Calculated properties

| Crystal | Case | Method | Remark | Migration activation energy Em of interstitial(cy) Zn parallel to [-101] [eV] | Migration activation energy Em of interstitial(cy) Zn parallel to [1-21] [eV] |
|---|---|---|---|---|---|
| Zn diffusion along the coincidence interface of Cu(111) with Ti(0001) | matched at 4:3 surface cells, rotated by 30°, Ti strained by -0.6% and -0.6% | GGA-PBEsol | the same calculation in r2SCAN missed its lab check; an idealized interface; may depend on the cell's width | 0.62 | 0.62 |